Q: What does DFT (r2SCAN) give for orthorhombic chromium(III) vanadate?
A: The largest spin moment on one atom is 2.816 μB.
In the lab, it shows an ordered moment of 2.1 μB (for Cr, 4.2 K).